DFT results

| compound | system | theory | remark | energetically favoured defect charge q throughout the energy gap of single-layer WSe2 [e] |
|---|---|---|---|---|
| H at an interstitial site near the interface between the WSe2 monolayer and its amorphous HfO2 overlayer | 0.3 Å into the monolayer WSe2 from interface 2, bonded to 1 O at charge +1, bonded to 1 Se at charge -1 | TASK | one site in one model; shallow levels aren't counted; includes a wider rearrangement of the stack; the defect moves or rebonds away from this site; its depth differs with its charge | 1 |